OH-terminated amorphous HfO2 (6.7 OH nm⁻²), reaction C5H9O2* + H* → tBuCOOH at a full inhibitor layer of pivalic acid (bound by tBuCOOH + OH* → C5H9O2* + H2O; 3.3 per nm²), 1.19 nm² periodic slab model by transition-state theory on optB88-vdW//r²SCAN+rVV10 (remark: r2SCAN+rVV10 missed its lab check on layers' densities and losses; from a constrained structure, not a true saddle; one patch of a glass that a learned potential made; with estimated vibrations) => Arrhenius parameter Ea for the forward rate constant at 250 °C 0.83 eV, base-10 logarithm of the forward rate constant in s⁻¹ at 250 °C 5.5
OH-terminated amorphous SiO2 (4.1 OH nm⁻²), reaction C8H11O2Si* + H* → C6H6 + C2H6O2Si* at a full inhibitor layer of trimethoxy(phenyl)silane (bound by SiPh(OMe)3 + H* → SiC8H11O2* + CH4O; 2.1 per nm²), 1.45 nm² periodic slab model by transition-state theory on rev-vdW-DF2//r²SCAN+rVV10 (remark: r2SCAN+rVV10 missed its lab check on layers' densities and losses; one patch of a glass that a learned potential made; the slab has a lower form) => Arrhenius parameter Ea for the forward rate constant at 250 °C 1.66 eV, base-10 logarithm of the forward rate constant in s⁻¹ at 250 °C -3.5, log10 of the reverse rate constant in s⁻¹ at 250 °C -13.0, Ea for desorption of the gaseous product (Arrhenius, 250 °C) 0.32 eV, log10 k in s⁻¹ for the product desorption step at 250 °C 11.8
OH-terminated amorphous Al2O3 (7.2 OH nm⁻²), reaction C10H23OSi* + H* → C10H24OSi at a full inhibitor layer of (dimethylamino)dimethyl(octyl)silane (bound by SiMe2(nOct)(NMe2) + H* → SiC10H23* + C2H7N; 2.7 per nm²), 1.11 nm² periodic slab model by transition-state theory on rev-vdW-DF2//r²SCAN+rVV10 (remark: r2SCAN+rVV10 missed its lab check on layers' densities and losses; crowded by its periodic images; one patch of a glass that a learned potential made; the slab has a lower form) => Arrhenius parameter Ea for the forward rate constant at 250 °C 0.22 eV, base-10 logarithm of the forward rate constant in s⁻¹ at 250 °C 10.9, log10 of the reverse rate constant in s⁻¹ at 250 °C 12.2